Relaxed structures from a DFT study of F on O's site next to Sc on Mg's site in MgO (Fm-3m)

They can include metastable forms, forms that only their symmetry keeps from distorting, and reference structures, such as a clean host or a free molecule. Many lattices were held, and may come from another functional. Learned potentials proposed many of the starting structures, and made any amorphous part.

A supercell with the defect (1 F, 79 Mg, 79 O and 1 Sc atoms, net moment 2 μB), relaxed in HSE06:
160
Lattice="4.2038 8.4076 -8.4076 8.4076 8.4076 4.2038 8.4076 -8.4076 4.2038" pbc="T T T"
O 6.346 6.336 -6.308
Mg 4.219 6.402 -6.324
Mg 6.323 8.419 -6.307
O 8.411 2.104 -4.199
Mg 10.509 2.101 -4.198
O 12.605 2.101 -4.198
O 6.311 4.207 -4.206
Mg 8.425 4.206 -4.188
O 10.509 4.205 -4.194
Mg 12.604 4.206 -4.195
O 4.204 6.286 -4.224
Mg 6.307 6.303 -4.207
O 8.414 6.306 -4.203
Mg 10.515 6.31 -4.199
O 12.612 6.308 -4.202
O 6.3 8.406 -4.206
Mg 8.407 8.408 -4.201
O 10.514 8.413 -4.206
Mg 12.61 8.415 -4.196
O 8.397 10.511 -4.212
Mg 10.495 10.514 -4.208
O 10.512 12.616 -4.213
Mg 4.17 4.174 -4.106
F 12.956 12.888 -2.446
Mg 6.305 0 -2.1
O 8.41 -0.003 -2.103
Mg 10.503 0.004 -2.104
O 12.613 0.014 -2.106
O 2.083 2.097 -2.077
Mg 4.196 2.079 -2.064
O 6.312 2.102 -2.091
Mg 8.409 2.1 -2.099
O 10.509 2.101 -2.1
Mg 12.612 2.104 -2.103
O 14.713 2.103 -2.104
O 4.195 4.202 -2.076
Mg 6.307 4.202 -2.094
O 8.407 4.202 -2.098
Mg 10.51 4.205 -2.098
O 12.612 4.203 -2.101
Mg 14.713 4.206 -2.103
O 6.294 6.298 -2.105
Mg 8.4 6.303 -2.103
O 10.502 6.298 -2.101
Mg 12.611 6.301 -2.099
O 14.717 6.305 -2.101
Mg 6.297 8.397 -2.104
O 8.38 8.385 -2.104
Mg 10.493 8.388 -2.098
O 12.602 8.354 -2.091
Mg 14.707 8.414 -2.098
O 10.388 10.441 -2.086
Mg 8.368 10.485 -2.1
O 14.775 10.542 -2.119
Sc 12.575 10.614 -2.067
Mg 10.412 12.582 -2.073
Mg 14.862 12.637 -2.107
Mg 6.31 -2.095 -0.001
O 8.402 -2.097 -0.001
Mg 10.505 -2.115 0.003
O 2.103 0.001 0.002
Mg 4.208 -0.004 0.004
O 6.311 0.004 0.001
Mg 8.409 -0.003 -0.002
O 10.513 -0.007 -0.006
Mg 12.611 0.003 0.003
Mg 2.095 2.1 0.006
O 4.203 2.101 0.008
Mg 6.308 2.101 0
O 8.413 2.1 -0.005
Mg 10.514 2.101 -0.006
O 12.614 2.1 -0.006
Mg 14.711 2.101 -0.006
Mg 4.197 4.206 0.005
O 6.301 4.204 -0.003
Mg 8.41 4.207 -0.011
O 10.515 4.203 -0.007
Mg 12.618 4.205 -0.007
O 14.715 4.204 -0.007
Mg 16.808 4.204 -0.01
Mg 6.3 6.306 -0.003
O 8.402 6.305 -0.007
Mg 10.509 6.305 -0.003
O 12.614 6.298 0.005
Mg 14.714 6.307 -0.003
O 16.817 6.304 0.001
Mg 18.919 6.304 -0.004
Mg 8.398 8.405 -0.004
O 10.497 8.396 0.01
Mg 12.608 8.389 0.016
O 14.718 8.41 0
Mg 16.815 8.407 -0.001
O 18.915 8.407 0.003
Mg 10.471 10.504 0.036
Mg 14.716 10.512 0.017
O 10.442 -4.199 0.066
O 12.595 10.442 0.121
O 4.246 -4.194 2.103
Mg 6.31 -4.199 2.11
O 8.387 -4.201 2.123
Mg 10.482 -4.204 2.13
Mg 4.229 -2.079 2.103
O 6.313 -2.093 2.104
Mg 8.406 -2.096 2.107
O 10.509 -2.096 2.111
Mg 12.605 -2.101 2.109
O 4.216 0.011 2.103
Mg 6.314 0.008 2.103
O 8.412 0.003 2.101
Mg 10.509 -0.001 2.101
O 12.609 -0.005 2.098
Mg 4.204 2.104 2.1
O 6.308 2.109 2.097
Mg 8.414 2.096 2.076
O 10.522 2.101 2.083
Mg 12.62 2.099 2.092
O 14.707 2.096 2.097
Mg 6.292 4.207 2.082
O 8.411 4.214 2.057
Mg 10.537 4.208 2.075
O 12.629 4.203 2.085
Mg 14.714 4.205 2.094
O 16.791 4.203 2.103
O 6.302 6.305 2.095
Mg 8.408 6.328 2.077
O 10.513 6.306 2.093
Mg 12.618 6.306 2.102
O 14.717 6.309 2.099
Mg 16.809 6.309 2.101
O 18.935 6.286 2.099
O 8.4 8.413 2.096
Mg 10.509 8.404 2.105
O 12.613 8.388 2.125
O 8.428 2.134 4.141
Mg 8.415 4.23 4.053
O 10.503 -4.203 4.212
Mg 10.505 -2.095 4.21
O 12.606 -2.1 4.206
O 10.507 0.011 4.207
Mg 12.61 -0.001 4.205
O 14.706 -0.005 4.202
Mg 10.54 2.114 4.174
O 12.626 2.1 4.195
Mg 14.71 2.096 4.205
O 16.789 2.097 4.217
O 10.562 4.206 4.152
Mg 12.637 4.208 4.182
O 14.714 4.205 4.203
Mg 16.788 4.204 4.226
O 8.409 6.336 4.164
Mg 10.522 6.308 4.193
O 12.625 6.306 4.205
O 12.609 -4.203 6.302
Mg 12.609 -2.099 6.305
O 12.612 -0.001 6.307
Mg 14.711 -0.004 6.305
Mg 12.635 2.095 6.306
O 14.71 2.099 6.312
Mg 16.802 2.1 6.315
Mg 16.815 0.01 8.391

A supercell with the defect (1 F, 79 Mg, 79 O and 1 Sc atoms), relaxed in HSE06:
160
Lattice="4.2038 8.4076 -8.4076 8.4076 8.4076 4.2038 8.4076 -8.4076 4.2038" pbc="T T T"
Mg 4.212 6.344 -6.315
O 6.348 6.328 -6.308
Mg 6.316 8.409 -6.308
O 8.414 2.103 -4.201
Mg 10.514 2.097 -4.197
O 12.609 2.096 -4.197
O 6.31 4.203 -4.216
Mg 8.429 4.207 -4.182
O 10.507 4.204 -4.186
Mg 12.601 4.204 -4.188
O 4.199 6.306 -4.205
Mg 6.3 6.3 -4.205
O 8.413 6.304 -4.203
Mg 10.513 6.309 -4.2
O 12.61 6.316 -4.191
O 6.303 8.406 -4.206
Mg 8.404 8.405 -4.204
O 10.514 8.408 -4.212
Mg 12.608 8.413 -4.198
O 8.397 10.511 -4.214
Mg 10.476 10.515 -4.227
O 10.522 12.612 -4.214
Mg 4.109 4.198 -4.127
F 13.072 12.791 -2.565
Mg 6.308 -0.002 -2.1
O 8.407 0.002 -2.103
Mg 10.507 -0.001 -2.101
O 12.614 -0.003 -2.107
O 2.094 2.093 -2.082
Mg 4.2 2.082 -2.075
O 6.312 2.103 -2.092
Mg 8.412 2.099 -2.097
O 10.512 2.099 -2.1
Mg 12.614 2.096 -2.104
O 14.713 2.1 -2.105
O 4.188 4.198 -2.085
Mg 6.297 4.204 -2.104
O 8.407 4.202 -2.099
Mg 10.513 4.202 -2.096
O 12.614 4.202 -2.099
Mg 14.716 4.204 -2.102
O 6.294 6.299 -2.104
Mg 8.397 6.302 -2.104
O 10.504 6.298 -2.1
Mg 12.61 6.3 -2.097
O 14.713 6.312 -2.101
Mg 6.298 8.399 -2.105
O 8.384 8.388 -2.106
Mg 10.483 8.375 -2.098
O 12.591 8.396 -2.079
Mg 14.712 8.411 -2.095
O 16.811 8.413 -2.101
O 10.433 10.419 -2.13
Mg 8.381 10.489 -2.104
Sc 12.572 10.629 -2.062
O 14.731 10.56 -2.095
Mg 14.909 12.656 -2.106
Mg 10.435 12.605 -2.012
Mg 6.31 -2.091 -0.001
O 8.389 -2.083 0.007
Mg 10.492 -2.104 0.017
O 2.104 -0.004 -0.001
Mg 4.207 -0.003 0.001
O 6.309 0.008 0.001
Mg 8.406 0.002 -0.001
O 10.508 0 0.001
Mg 12.61 0 0.001
Mg 2.096 2.095 0.005
O 4.202 2.101 0.004
Mg 6.306 2.103 -0.004
O 8.411 2.102 -0.007
Mg 10.515 2.099 -0.007
O 12.615 2.098 -0.007
Mg 14.713 2.098 -0.007
Mg 4.194 4.205 0
O 6.297 4.205 -0.008
Mg 8.408 4.207 -0.019
O 10.519 4.202 -0.011
Mg 12.625 4.201 -0.011
O 14.724 4.203 -0.01
Mg 16.82 4.205 -0.004
Mg 6.299 6.307 -0.006
O 8.404 6.307 -0.011
Mg 10.509 6.305 -0.004
O 12.617 6.298 0
Mg 14.721 6.304 -0.002
O 16.819 6.302 -0.002
Mg 18.918 6.3 0.001
Mg 8.401 8.409 -0.005
O 10.499 8.403 0.006
Mg 12.61 8.374 0.026
O 14.726 8.404 -0.002
Mg 16.82 8.403 0.002
O 18.917 8.406 0
Mg 10.481 10.525 0.027
Mg 14.735 10.512 0.035
O 10.375 -4.177 0.136
O 12.639 10.418 0.077
O 8.413 4.211 2.037
O 4.263 -4.198 2.103
Mg 6.312 -4.2 2.116
O 8.368 -4.201 2.147
Mg 10.469 -4.198 2.149
Mg 4.236 -2.074 2.102
O 6.312 -2.091 2.106
Mg 8.403 -2.093 2.114
O 10.502 -2.08 2.13
Mg 12.601 -2.097 2.111
O 4.214 0.011 2.101
Mg 6.312 0.008 2.101
O 8.409 0.014 2.111
Mg 10.508 0.006 2.105
O 12.609 0.002 2.105
Mg 4.199 2.103 2.095
O 6.308 2.11 2.094
Mg 8.411 2.098 2.071
O 10.514 2.101 2.087
Mg 12.623 2.099 2.091
O 14.712 2.095 2.097
Mg 6.286 4.209 2.074
Mg 10.55 4.208 2.062
O 12.644 4.201 2.072
Mg 14.723 4.203 2.09
O 16.803 4.198 2.108
O 6.302 6.305 2.092
Mg 8.409 6.334 2.068
O 10.516 6.309 2.084
Mg 12.623 6.303 2.101
O 14.721 6.307 2.098
Mg 16.811 6.311 2.105
O 18.919 6.306 2.103
O 8.403 8.413 2.095
Mg 10.51 8.406 2.102
O 12.617 8.389 2.121
Mg 8.416 4.248 4.005
O 10.606 4.205 4.107
O 10.501 -4.202 4.217
Mg 10.504 -2.09 4.214
O 12.604 -2.097 4.207
O 10.5 0.027 4.218
Mg 12.611 0.003 4.205
O 14.707 -0.005 4.202
Mg 10.54 2.129 4.176
O 12.625 2.099 4.204
Mg 14.714 2.094 4.204
O 16.796 2.095 4.209
O 8.404 2.152 4.187
Mg 12.65 4.208 4.169
O 14.715 4.204 4.203
Mg 16.773 4.209 4.242
O 8.41 6.329 4.16
Mg 10.528 6.301 4.186
O 12.631 6.309 4.203
Mg 8.409 8.408 4.194
O 12.609 -4.202 6.3
Mg 12.61 -2.1 6.305
Mg 14.714 -0.004 6.305
Mg 12.641 2.094 6.308
O 14.714 2.096 6.311
Mg 16.806 2.099 6.315
